First-principles data

According to r²SCAN, CGa3N3Si (Pmn2_1) has a crystal density of 5.47 g cm⁻³, an energy relative to competing phases of 70 meV per atom and an E_coh of 4.97 eV/atom.

According to r²SCAN, B3Ca4N6Na (Im-3m) has a crystal density of 2.65 g cm⁻³, an energy relative to competing phases of -18 meV per atom and an E_coh of 5.33 eV/atom.

According to r²SCAN, Ga6Mn5 (C2/m) (no spin) has a crystal density of 8.05 g cm⁻³, an E_coh of 2.73 eV/atom and a DOS at E_F of 0.929 per eV per atom.

At the r²SCAN level, CoGaY (Pnma) shows a crystal density of 6.62 g cm⁻³, an energy relative to competing phases of 52 meV per atom, an E_coh of 4.35 eV/atom and a DOS at E_F of 0.59 per eV per atom.